Relaxed structures from a DFT study of Pd on Si's site at the perfect screw dislocation in Si (Fd-3m)

They can include metastable forms and reference structures, such as a clean host or a free molecule. Learned potentials proposed many of the starting structures, and made any amorphous part.

The defect in the dipole's cell (PdSi575, charge -2), relaxed in r2SCAN:
576
Lattice="20.3435 -18.8596 1.9249 19.8426 18.8596 -1.9245 0 0 15.3992" pbc="T T T"
Si 28.896 9.823 -0.968
Si 26.661 9.085 -0.753
Si 13.285 8.97 -0.679
Si 24.45 5.938 -0.556
Si 13.28 6.614 -0.615
Si 24.417 13.007 -0.587
Si 17.77 5.876 -0.456
Si 19.991 6.679 -0.452
Si 19.98 9.036 -0.497
Si 15.507 9.773 -0.549
Si 22.204 9.837 -0.545
Si 15.505 12.131 -0.52
Si 22.195 12.196 -0.494
Si 17.726 12.931 -0.45
Si 17.8 3.522 -0.312
Si 17.704 15.287 -0.32
Si 19.916 16.1 -0.301
Si 15.741 0.368 -0.013
Si 22.383 0.418 -0.001
Si 39.054 0.384 0.007
Si 19.847 18.453 -0.049
Si 13.573 -0.445 0.06
Si 5.591 0.444 0.082
Si 28.811 0.578 0.112
Si 20.177 -2.745 0.279
Si 24.654 -3.488 0.423
Si 13.504 -2.804 0.37
Si 5.479 2.788 0.366
Si 34.526 3.476 0.375
Si 32.31 2.651 0.482
Si 11.318 -3.693 0.649
Si 26.863 -2.647 0.568
Si 7.711 3.511 0.62
Si 11.307 -6.012 0.719
Si 7.705 5.887 0.716
Si 30.033 6.693 0.829
Si 29.119 -6.62 0.889
Si 30.029 9.046 0.91
Si 29.129 -9.001 0.95
Si 9.056 -6.68 1.035
Si 9.919 9.026 0.987
Si 27.783 6.038 1.138
Si 9.92 6.659 1.064
Si 31.35 -5.886 1.196
Si 27.783 3.731 1.185
Si 12.157 9.769 1.2
Si 25.551 9.847 1.226
Si 31.335 -3.51 1.286
Si 25.547 12.211 1.291
Si 6.766 -2.661 1.371
Si 12.205 2.686 1.363
Si 14.412 5.849 1.355
Si 16.636 6.646 1.443
Si 23.338 6.691 1.396
Si 16.63 9.002 1.391
Si 23.327 9.052 1.364
Si 18.853 9.803 1.428
Si 14.378 12.915 1.392
Si 4.549 -3.489 1.491
Si 33.571 -2.798 1.528
Si 25.604 2.843 1.474
Si 14.428 3.491 1.503
Si 21.115 5.897 1.479
Si 18.843 12.159 1.469
Si 21.062 12.964 1.455
Si 10.284 -0.545 1.611
Si 18.928 2.735 1.645
Si 21.143 3.541 1.617
Si 21.034 15.318 1.596
Si 33.445 -0.454 1.799
Si 2.194 0.417 1.905
Si 12.404 0.361 1.894
Si 19.008 0.386 1.92
Si 35.678 0.358 1.904
Si 25.738 0.531 1.875
Si 16.796 -0.427 1.967
Si 6.671 -0.337 2.031
Si 23.526 -0.342 1.995
Si 19.15 -16.123 2.181
Si 21.361 -15.305 2.206
Si 21.315 -3.517 2.236
Si 16.835 -2.779 2.2
Si 21.34 -12.95 2.34
Si 14.621 -3.58 2.3
Si 23.54 -2.701 2.304
Si 35.643 2.702 2.258
Si 4.353 3.577 2.292
Si 16.879 -12.214 2.374
Si 23.559 -12.144 2.419
Si 16.874 -9.854 2.429
Si 19.097 -9.047 2.391
Si 19.096 -6.688 2.351
Si 14.633 -5.934 2.427
Si 21.318 -5.878 2.368
Si 14.657 -13.019 2.458
Si 23.56 -9.786 2.454
Si 25.781 -6.618 2.54
Si 10.153 -2.768 2.518
Si 31.174 3.497 2.519
Si 12.419 -9.076 2.62
Si 25.782 -8.978 2.597
Si 12.418 -6.73 2.631
Si 28.748 0.615 2.556
Si 27.968 -3.355 2.686
Si 8.811 2.869 2.666
Si 31.158 5.858 2.68
Si 27.987 -5.781 2.757
Si 8.706 0.562 2.937
Si 28.896 9.829 2.891
Si 7.935 -5.866 3.026
Si 28.93 2.876 3.012
Si 32.502 -6.738 3.115
Si 11.057 5.855 3.056
Si 26.672 6.707 3.134
Si 26.667 9.066 3.129
Si 7.944 -3.498 3.15
Si 30.224 -2.757 3.234
Si 11.06 3.488 3.198
Si 13.283 6.639 3.239
Si 13.277 9.002 3.172
Si 24.457 5.902 3.318
Si 15.506 9.782 3.299
Si 22.201 9.828 3.302
Si 15.499 12.139 3.327
Si 24.413 12.997 3.254
Si 34.708 -3.589 3.441
Si 24.487 3.537 3.434
Si 17.762 5.868 3.39
Si 19.985 6.671 3.393
Si 19.977 9.028 3.35
Si 22.193 12.188 3.353
Si 17.72 12.939 3.4
Si 36.923 -2.786 3.543
Si 3.399 -2.718 3.473
Si 15.57 2.701 3.485
Si 17.788 3.511 3.531
Si 17.696 15.296 3.53
Si 22.265 2.756 3.562
Si 19.909 16.105 3.553
Pd 26.939 -0.443 3.711
Si 3.24 -0.378 3.82
Si 36.862 -0.432 3.773
Si 15.615 0.359 3.84
Si 22.334 0.406 3.847
Si 32.409 0.364 3.823
Si 39.072 0.382 3.828
Si 19.828 18.455 3.822
Si 13.386 -0.453 3.939
Si 20.132 -0.405 3.866
Si 5.405 0.441 3.902
Si 22.486 -16.093 4.105
Si 18.02 -15.348 4.137
Si 17.954 -3.566 4.138
Si 20.168 -2.756 4.122
Si 30.236 -0.525 4.082
Si 13.489 -2.798 4.218
Si 5.465 2.799 4.218
Si 34.505 3.484 4.24
Si 17.997 -12.991 4.279
Si 24.68 -12.929 4.346
Si 20.217 -12.184 4.274
Si 20.21 -9.827 4.318
Si 15.754 -6.721 4.339
Si 22.425 -6.67 4.321
Si 17.972 -5.921 4.268
Si 24.628 -3.522 4.304
Si 13.542 -12.233 4.428
Si 15.755 -9.078 4.369
Si 22.432 -9.026 4.365
Si 24.647 -5.878 4.432
Si 32.278 2.683 4.375
Si 26.904 -12.149 4.52
Si 13.538 -9.881 4.5
Si 26.906 -9.793 4.536
Si 11.257 -3.521 4.465
Si 7.652 3.684 4.505
Si 11.265 -5.897 4.556
Si 26.803 -2.665 4.599
Si 7.666 6.004 4.581
Si 29.132 -6.666 4.715
Si 30.016 6.637 4.673
Si 29.132 -9.031 4.78
Si 9.926 9.032 4.836
Si 30.014 9.003 4.754
Si 9.05 -6.668 4.895
Si 9.918 6.671 4.909
Si 31.39 -6.011 5.026
Si 27.803 5.84 5.001
Si 31.404 -3.69 5.088
Si 27.817 3.448 5.075
Si 12.158 9.78 5.076
Si 25.536 9.866 5.072
Si 25.534 12.22 5.143
Si 6.775 -2.695 5.189
Si 12.214 2.656 5.239
Si 14.41 5.837 5.201
Si 23.328 6.69 5.24
Si 16.629 9 5.238
Si 23.322 9.051 5.212
Si 14.382 12.915 5.249
Si 4.554 -3.505 5.329
Si 25.627 2.599 5.302
Si 21.106 5.897 5.327
Si 16.635 6.641 5.292
Si 18.854 9.802 5.274
Si 18.848 12.16 5.314
Si 21.069 12.967 5.301
Si 33.591 -2.812 5.37
Si 14.435 3.474 5.356
Si 21.044 15.325 5.44
Si 8.69 0.536 5.461
Si 18.916 2.734 5.488
Si 21.131 3.542 5.459
Si 33.613 -0.452 5.65
Si 25.705 0.182 5.629
Si 6.57 -0.371 5.736
Si 18.986 0.382 5.737
Si 35.793 0.359 5.743
Si 16.79 -0.433 5.767
Si 23.442 -0.426 5.8
Si 2.192 0.415 5.802
Si 12.302 0.329 5.884
Si 19.155 -16.128 6.024
Si 16.825 -2.783 6.039
Si 21.366 -15.316 6.051
Si 14.612 -3.591 6.144
Si 21.259 -3.557 6.091
Si 35.661 2.699 6.097
Si 4.349 3.574 6.149
Si 21.342 -12.961 6.188
Si 16.872 -12.217 6.228
Si 19.086 -9.059 6.244
Si 19.077 -6.705 6.206
Si 21.294 -5.907 6.223
Si 23.466 -2.762 6.159
Si 14.65 -13.018 6.32
Si 23.561 -12.16 6.269
Si 16.866 -9.86 6.282
Si 23.554 -9.806 6.304
Si 14.626 -5.946 6.268
Si 12.401 -9.092 6.443
Si 25.783 -9.033 6.444
Si 12.403 -6.733 6.434
Si 25.777 -6.676 6.391
Si 8.819 2.757 6.373
Si 31.116 3.478 6.42
Si 28.006 -3.57 6.5
Si 10.161 -2.877 6.51
Si 31.13 5.846 6.545
Si 28.007 -5.92 6.604
Si 30.323 -0.58 6.639
Si 28.89 9.807 6.731
Si 10.268 -0.57 6.79
Si 7.918 -5.862 6.885
Si 30.251 -2.888 6.935
Si 11.041 5.849 6.9
Si 26.661 6.697 6.925
Si 26.659 9.053 6.945
Si 32.501 -6.725 7.007
Si 7.912 -3.497 7.029
Si 28.908 2.736 7.044
Si 11.029 3.48 7.02
Si 13.285 8.969 7.018
Si 24.461 5.856 7.125
Si 13.28 6.613 7.084
Si 15.507 9.772 7.149
Si 22.201 9.836 7.15
Si 24.416 13.008 7.112
Si 24.488 3.473 7.229
Si 17.768 5.875 7.241
Si 19.988 6.677 7.244
Si 19.978 9.034 7.201
Si 15.505 12.13 7.176
Si 22.194 12.196 7.204
Si 17.725 12.932 7.248
Si 34.711 -3.59 7.293
Si 3.418 -2.719 7.315
Si 15.583 2.709 7.342
Si 36.921 -2.785 7.401
Si 22.253 2.739 7.393
Si 17.796 3.52 7.383
Si 17.705 15.288 7.376
Si 19.917 16.103 7.397
Si 32.373 0.316 7.537
Si 19.845 18.455 7.643
Si 3.368 -0.376 7.677
Si 20.075 -0.415 7.703
Si 26.647 -0.429 7.736
Si 36.856 -0.434 7.657
Si 15.739 0.366 7.68
Si 22.281 0.39 7.664
Si 39.051 0.384 7.695
Si 13.571 -0.446 7.757
Si 5.592 0.444 7.782
Si 22.48 -16.092 7.965
Si 18.03 -15.343 7.981
Si 17.93 -3.569 7.991
Si 20.139 -2.764 7.975
Si 28.757 0.518 7.976
Si 18.003 -12.989 8.127
Si 20.221 -12.183 8.12
Si 17.955 -5.925 8.12
Si 24.638 -3.527 8.132
Si 13.501 -2.807 8.068
Si 5.479 2.787 8.067
Si 34.518 3.468 8.079
Si 24.681 -12.932 8.206
Si 20.212 -9.829 8.167
Si 15.743 -9.083 8.221
Si 22.433 -9.029 8.214
Si 15.737 -6.726 8.192
Si 22.426 -6.674 8.169
Si 32.3 2.641 8.194
Si 13.518 -12.232 8.283
Si 13.516 -9.868 8.349
Si 24.65 -5.881 8.272
Si 11.315 -3.699 8.349
Si 26.867 -2.733 8.317
Si 7.713 3.508 8.321
Si 26.899 -12.138 8.42
Si 26.906 -9.789 8.417
Si 11.303 -6.019 8.419
Si 7.707 5.883 8.418
Si 30.015 6.668 8.533
Si 29.145 -9.054 8.646
Si 29.149 -6.696 8.581
Si 30.019 9.027 8.612
Si 9.052 -6.692 8.734
Si 9.927 9.009 8.696
Si 27.765 5.992 8.846
Si 9.924 6.647 8.77
Si 31.362 -5.907 8.891
Si 27.751 3.671 8.909
Si 12.162 9.761 8.902
Si 25.55 9.841 8.915
Si 31.36 -3.531 8.973
Si 23.33 9.036 9.045
Si 25.547 12.207 8.985
Si 6.766 -2.661 9.071
Si 12.205 2.689 9.065
Si 14.412 5.849 9.055
Si 16.637 6.645 9.143
Si 23.341 6.668 9.065
Si 16.629 9.002 9.091
Si 18.852 9.803 9.127
Si 14.385 12.91 9.092
Si 4.548 -3.488 9.19
Si 33.59 -2.807 9.222
Si 25.572 2.767 9.202
Si 14.429 3.491 9.204
Si 21.114 5.891 9.172
Si 18.841 12.159 9.168
Si 21.06 12.965 9.152
Si 10.288 -0.545 9.313
Si 18.922 2.731 9.339
Si 21.139 3.534 9.306
Si 21.032 15.32 9.295
Si 33.476 -0.461 9.48
Si 23.334 -0.397 9.645
Si 2.193 0.418 9.602
Si 12.409 0.362 9.595
Si 18.985 0.382 9.619
Si 25.498 0.414 9.554
Si 35.699 0.358 9.59
Si 16.779 -0.431 9.668
Si 6.671 -0.337 9.731
Si 19.149 -16.124 9.877
Si 21.36 -15.307 9.904
Si 21.271 -3.547 9.931
Si 16.824 -2.783 9.903
Si 21.339 -12.953 10.039
Si 14.613 -3.586 10.002
Si 23.483 -2.738 9.986
Si 35.652 2.701 9.954
Si 4.353 3.577 9.992
Si 16.873 -12.222 10.075
Si 23.558 -12.15 10.119
Si 16.866 -9.863 10.129
Si 19.088 -9.059 10.091
Si 19.08 -6.703 10.052
Si 14.626 -5.941 10.128
Si 21.298 -5.9 10.068
Si 14.65 -13.028 10.159
Si 23.558 -9.794 10.155
Si 25.787 -6.639 10.24
Si 10.155 -2.769 10.218
Si 31.159 3.483 10.235
Si 12.409 -9.088 10.321
Si 25.78 -8.993 10.297
Si 12.412 -6.739 10.332
Si 28.045 -3.517 10.335
Si 28.026 -5.881 10.439
Si 8.812 2.868 10.367
Si 31.153 5.848 10.384
Si 28.806 0.553 10.492
Si 8.707 0.561 10.638
Si 28.895 9.832 10.588
Si 7.935 -5.868 10.724
Si 28.912 2.863 10.747
Si 32.511 -6.747 10.815
Si 7.945 -3.499 10.849
Si 11.058 5.856 10.765
Si 26.663 6.721 10.825
Si 26.665 9.076 10.822
Si 30.262 -2.788 10.922
Si 11.061 3.488 10.903
Si 13.285 6.638 10.942
Si 13.278 9.002 10.878
Si 24.413 12.996 10.948
Si 24.445 5.925 11.004
Si 19.978 9.026 11.047
Si 15.507 9.781 11.002
Si 22.203 9.823 10.988
Si 15.499 12.137 11.032
Si 22.194 12.184 11.044
Si 34.718 -3.595 11.141
Si 24.457 3.572 11.12
Si 17.765 5.867 11.09
Si 19.988 6.669 11.09
Si 17.719 12.938 11.102
Si 36.93 -2.788 11.242
Si 3.397 -2.717 11.172
Si 15.573 2.702 11.186
Si 17.793 3.51 11.232
Si 17.694 15.295 11.235
Si 22.25 2.761 11.258
Si 19.907 16.105 11.255
Si 26.779 -0.352 11.41
Si 3.237 -0.377 11.519
Si 36.876 -0.433 11.468
Si 15.621 0.361 11.55
Si 22.287 0.413 11.549
Si 32.516 0.358 11.526
Si 39.081 0.384 11.525
Si 19.825 18.455 11.526
Si 13.391 -0.452 11.644
Si 20.1 -0.404 11.573
Si 5.403 0.442 11.601
Si 22.487 -16.093 11.804
Si 18.026 -15.346 11.836
Si 17.949 -3.568 11.841
Si 20.16 -2.755 11.825
Si 30.403 -0.559 11.791
Si 13.491 -2.797 11.921
Si 5.464 2.799 11.918
Si 34.523 3.49 11.939
Si 18.001 -12.989 11.979
Si 24.681 -12.93 12.047
Si 20.22 -12.18 11.973
Si 20.215 -9.822 12.018
Si 15.751 -6.723 12.04
Si 22.435 -6.659 12.016
Si 17.969 -5.922 11.97
Si 24.638 -3.492 11.969
Si 13.537 -12.238 12.13
Si 15.753 -9.08 12.069
Si 22.437 -9.018 12.064
Si 24.658 -5.854 12.118
Si 26.857 -2.669 12.099
Si 32.305 2.682 12.068
Si 26.905 -12.151 12.221
Si 13.535 -9.885 12.2
Si 26.908 -9.796 12.239
Si 11.258 -3.521 12.166
Si 7.652 3.685 12.206
Si 11.266 -5.896 12.256
Si 7.666 6.006 12.283
Si 29.147 -6.687 12.426
Si 30.026 6.662 12.371
Si 29.138 -9.045 12.49
Si 30.022 9.023 12.453
Si 9.05 -6.665 12.593
Si 9.915 6.68 12.618
Si 9.921 9.044 12.552
Si 31.401 -6.022 12.728
Si 27.806 5.905 12.7
Si 31.418 -3.703 12.797
Si 27.811 3.538 12.771
Si 12.157 9.782 12.781
Si 25.535 9.876 12.767
Si 25.533 12.227 12.839
Si 6.774 -2.694 12.888
Si 12.216 2.656 12.941
Si 14.413 5.837 12.903
Si 23.322 6.711 12.934
Si 16.632 8.999 12.939
Si 23.319 9.066 12.907
Si 4.554 -3.505 13.026
Si 25.588 2.793 13.04
Si 21.107 5.902 13.028
Si 16.639 6.64 12.993
Si 18.857 9.801 12.974
Si 18.848 12.159 13.014
Si 14.38 12.915 12.955
Si 21.071 12.962 12.998
Si 33.605 -2.816 13.071
Si 14.438 3.474 13.057
Si 21.045 15.321 13.139
Si 8.689 0.536 13.161
Si 18.922 2.736 13.193
Si 21.134 3.546 13.166
Si 25.685 0.451 13.327
Si 33.676 -0.457 13.364
Si 6.569 -0.371 13.435
Si 16.804 -0.428 13.483
Si 23.471 -0.37 13.472
Si 2.19 0.415 13.504
Si 19.005 0.386 13.465
Si 35.837 0.361 13.452
Si 12.304 0.33 13.587
Si 19.16 -16.126 13.723
Si 16.833 -2.779 13.745
Si 21.37 -15.312 13.75
Si 14.62 -3.585 13.847
Si 21.293 -3.526 13.783
Si 23.51 -2.712 13.838
Si 35.675 2.702 13.797
Si 4.35 3.578 13.849
Si 21.346 -12.956 13.888
Si 16.881 -12.208 13.927
Si 19.096 -9.046 13.943
Si 19.092 -6.689 13.904
Si 21.312 -5.883 13.918
Si 14.661 -13.011 14.019
Si 23.565 -12.151 13.969
Si 16.875 -9.85 13.981
Si 23.561 -9.795 14.003
Si 14.632 -5.94 13.969
Si 12.408 -9.08 14.142
Si 25.788 -9.012 14.139
Si 12.409 -6.723 14.134
Si 25.786 -6.649 14.082
Si 28.004 -3.489 14.145
Si 8.818 2.757 14.073
Si 31.144 3.504 14.1
Si 10.162 -2.875 14.21
Si 31.147 5.868 14.238
Si 28.007 -5.856 14.275
Si 30.397 -0.576 14.283
Si 10.268 -0.569 14.489
Si 7.919 -5.858 14.583
Si 30.257 -2.873 14.63
Si 11.041 5.85 14.601
Si 26.661 6.741 14.629
Si 32.497 -6.722 14.719
Si 7.913 -3.495 14.727
Si 28.928 2.807 14.696
Si 11.028 3.481 14.72
Si 34.705 -3.591 15.004
Si 3.418 -2.72 15.014
Si 15.587 2.71 15.044
Si 24.468 3.59 14.957
Si 36.918 -2.786 15.107
Si 22.266 2.765 15.107
Si 32.408 0.327 15.228
Si 26.687 -0.333 15.349
Si 3.366 -0.377 15.378
Si 20.149 -0.393 15.425
Si 36.861 -0.436 15.378
Si 22.481 -16.091 15.666
Si 18.039 -15.337 15.681
Si 17.958 -3.553 15.691
Si 18.01 -12.982 15.826
Si 20.227 -12.174 15.82
Si 17.971 -5.911 15.819
Si 24.683 -12.926 15.906
Si 20.221 -9.818 15.866
Si 15.754 -9.071 15.92
Si 22.442 -9.013 15.912
Si 15.75 -6.713 15.891
Si 22.44 -6.654 15.865
Si 13.532 -12.216 15.98
Si 13.527 -9.853 16.047
Si 24.662 -5.85 15.964
Si 26.9 -12.127 16.119
Si 26.904 -9.774 16.114
